Calculated properties

amorphous-phase InGaZnO4, H atom (of a hydroxyl; nearest O at 0.995 and 1.73 Å; its O has Ga at 1.87 Å (which has 5 O), In at 2.10 Å (6 O)) at interstitial H (charge +1; as a hydroxyl; nearest metals Ga at 2.3 Å, In at 2.6 Å, Ga at 2.6 Å, Zn at 2.7 Å and Ga at 2.9 Å) / HSE06 on r²SCAN geometries (remark: such values missed their lab check, which had only other elements; a learned potential made the glass) / ²H quadrupole coupling C_Q (eQV_zz/h) 0.204 MHz / η (EFG) 0.12